First-principles data

Ga-Zn-O in the amorphous phase (Ga:Zn at. ratio 5:1), O atom (neighbours Ga at 1.83 Å (which has 4 O), Ga at 1.84 Å (4 O), Zn at 2.00 Å (4 O)), defect-free quenched configuration #5, spectral broadening 1 eV, measured ZnO peak used as the energy calibration standard by r2SCAN with a full core hole (remark: not checked against measurements; a learned potential made the glass) -> oxygen K-edge photoabsorption cross section at peak 1 of 2 1.18 Mb, cross section at the 2nd of 2 maxima in the O K-edge NEXAFS 1.01 Mb
Ga-Zn-O in the amorphous phase (Ga:Zn at. ratio 1:2), mean spectrum of 8 random O atoms, defect-free quenched configuration #1, spectral broadening 1 eV, measured ZnO peak used as the energy calibration standard by r2SCAN with a full core hole (remark: not checked against measurements; a learned potential made the glass) -> O K-edge peak absorption cross section (single peak) 1.07 Mb
In-Ga-Zn oxide (amorphous, 1:1:4 metal atomic ratio), O atom (neighbours Zn at 1.99 Å (which has 4 O), Zn at 2.07 Å (3 O), In at 2.11 Å (5 O), In at 2.22 Å (6 O); 3.22 Å from the defect) at an O vacancy (charge 0; the missing O was bonded to 4 Zn; nearest metals Zn at 1.6 Å, Zn at 1.7 Å, Zn at 1.8 Å, Zn at 1.8 Å and Ga at 3.5 Å), broadened by 1 eV, energy scale aligned to the experimental peak of ZnO by LAK with a full core hole on r2SCAN geometries (remark: not checked against measurements; a learned potential made the glass) -> oxygen K-edge photoabsorption cross section at peak 1 of 2 0.97 Mb, cross section at the 2nd of 2 maxima in the O K-edge NEXAFS 0.67 Mb
In-Ga-Zn oxide (amorphous, 2:3:1 metal atomic ratio), O atom (of a hydroxyl; neighbours Ga at 1.91 Å (which has 5 O), In at 2.16 Å (6 O); H at 0.979 Å; 0.98 Å from the defect) at interstitial H (charge +1; as a hydroxyl; nearest metals Ga at 2.4 Å, Ga at 2.7 Å, In at 2.7 Å, Zn at 2.8 Å and Ga at 2.9 Å), broadened by 1 eV, energy scale aligned to the experimental peak of ZnO by r2SCAN with half a core hole (remark: not checked against measurements; a learned potential made the glass) -> oxygen K-edge photoabsorption cross section at peak 1 of 3 0.79 Mb, cross section at the 2nd of 3 maxima in the O K-edge NEXAFS 1.18 Mb, photoabsorption cross-section σ at the 3rd of 3 O K-edge peaks 0.64 Mb
In-Ga-Zn oxide (amorphous, 2:2:1 metal atomic ratio), O atom (neighbours Zn at 1.96 Å (which has 4 O), Zn at 1.97 Å (4 O), In at 2.18 Å (6 O), In at 2.23 Å (5 O)), defect-free quenched configuration #5, spectral broadening 1 eV, measured ZnO peak used as the energy calibration standard by r2SCAN with half a core hole (remark: not checked against measurements; a learned potential made the glass) -> oxygen K-edge photoabsorption cross section at peak 1 of 2 0.98 Mb, cross section at the 2nd of 2 maxima in the O K-edge NEXAFS 1.10 Mb
Ga-Zn-O in the amorphous phase (Ga:Zn at. ratio 1:1), O atom (neighbours Ga at 1.90 Å (which has 4 O), Zn at 2.01 Å (4 O), Zn at 2.06 Å (4 O), Zn at 2.12 Å (4 O)), defect-free quenched configuration #8, spectral broadening 1 eV, measured ZnO peak used as the energy calibration standard by r2SCAN with a full core hole (remark: not checked against measurements; a learned potential made the glass) -> oxygen K-edge photoabsorption cross section at peak 1 of 2 1.64 Mb, cross section at the 2nd of 2 maxima in the O K-edge NEXAFS 0.78 Mb
InGaZnO4 quenched into the amorphous state at 270 K ps⁻¹, O atom (neighbours Ga at 1.87 Å (which has 4 O), Zn at 1.95 Å (4 O), Zn at 2.01 Å (5 O), Zn at 2.43 Å (5 O)), defect-free quenched configuration #6, spectral broadening 1 eV, measured ZnO peak used as the energy calibration standard by r2SCAN with a full core hole (remark: not checked against measurements; a learned potential made the glass) -> O K-edge peak absorption cross section (single peak) 1.29 Mb
In-Ga-O in the amorphous phase (In:Ga at. ratio 1:5), O atom (neighbours Ga at 1.94 Å (which has 5 O), Ga at 1.95 Å (5 O), In at 2.19 Å (6 O), In at 2.41 Å (5 O)), defect-free quenched configuration #1, spectral broadening 1 eV, measured ZnO peak used as the energy calibration standard by r2SCAN with a full core hole (remark: not checked against measurements; a learned potential made the glass) -> oxygen K-edge photoabsorption cross section at peak 1 of 3 1.23 Mb, cross section at the 2nd of 3 maxima in the O K-edge NEXAFS 0.62 Mb, photoabsorption cross-section σ at the 3rd of 3 O K-edge peaks 0.92 Mb
amorphous In-Ga oxide (In:Ga = 1:2), O atom (neighbours Ga at 1.83 Å (which has 4 O), Ga at 1.86 Å (4 O), In at 2.17 Å (5 O); 2.64 Å from the defect) at an O vacancy (charge 0; the missing O was bonded to 2 In and 2 Ga; nearest metals Ga at 1.5 Å, In at 1.8 Å, In at 2.2 Å, Ga at 2.5 Å and Ga at 3.7 Å), 1 eV broadening, energy scale calibrated to ZnO's measured peak by r2SCAN with half a core hole (remark: not checked against measurements; a learned potential made the glass) -> oxygen K-edge photoabsorption cross section at peak 1 of 4 0.76 Mb, cross section at the 2nd of 4 maxima in the O K-edge NEXAFS 1.40 Mb, photoabsorption cross-section σ at the 3rd of 4 O K-edge peaks 0.97 Mb, photoabsorption cross-section σ at O K-edge peak 4 of 4 0.82 Mb
In-Zn-O in the amorphous phase (In:Zn at. ratio 1:2), O atom (neighbours Zn at 1.98 Å (which has 4 O), In at 2.18 Å (5 O), In at 2.23 Å (6 O), Zn at 2.24 Å (3 O); 3.2 Å from the defect) at an O vacancy (charge 0; the missing O was bonded to 3 Zn; nearest metals Zn at 1.5 Å, Zn at 1.7 Å, Zn at 1.7 Å, Zn at 2.9 Å and Zn at 3.2 Å), broadened by 1 eV, energy scale aligned to the experimental peak of ZnO by r2SCAN with a full core hole (remark: not checked against measurements; a learned potential made the glass) -> oxygen K-edge photoabsorption cross section at peak 1 of 2 1.17 Mb, cross section at the 2nd of 2 maxima in the O K-edge NEXAFS 0.44 Mb
amorphous Ga-Zn oxide (Ga:Zn = 2:1), mean spectrum of 8 random O atoms, defect-free, quenched sample 5, 1 eV broadening, energy scale calibrated to ZnO's measured peak by r2SCAN with half a core hole (remark: not checked against measurements; a learned potential made the glass) -> O K-edge peak absorption cross section (single peak) 1.24 Mb
In-Ga-Zn oxide (amorphous, 1:3:2 metal atomic ratio), O atom (of a hydroxyl; neighbours Ga at 1.92 Å (which has 5 O), In at 2.18 Å (5 O); H at 0.980 Å; 0.98 Å from the defect) at interstitial H (charge +1; as a hydroxyl; nearest metals Ga at 2.5 Å, In at 2.6 Å, Zn at 2.7 Å, Ga at 2.9 Å and Ga at 3.3 Å), broadened by 1 eV, energy scale aligned to the experimental peak of ZnO by LAK with a full core hole on r2SCAN geometries (remark: not checked against measurements; a learned potential made the glass) -> oxygen K-edge photoabsorption cross section at peak 1 of 3 1.32 Mb, cross section at the 2nd of 3 maxima in the O K-edge NEXAFS 0.86 Mb, photoabsorption cross-section σ at the 3rd of 3 O K-edge peaks 0.50 Mb
In-Ga-Zn oxide (amorphous, 1:4:1 metal atomic ratio), O atom (neighbours Ga at 1.79 Å (which has 4 O), Ga at 1.84 Å (4 O), Ga at 1.93 Å (5 O); 2.23 Å from the defect) at an O vacancy (charge +2; the missing O was bonded to 3 Ga; nearest metals Ga at 2.4 Å, Ga at 2.7 Å, Ga at 2.9 Å, Ga at 3.3 Å and Ga at 3.5 Å), broadened by 1 eV, energy scale aligned to the experimental peak of ZnO by r2SCAN with half a core hole (remark: not checked against measurements; a learned potential made the glass) -> oxygen K-edge photoabsorption cross section at peak 1 of 2 1.19 Mb, cross section at the 2nd of 2 maxima in the O K-edge NEXAFS 0.69 Mb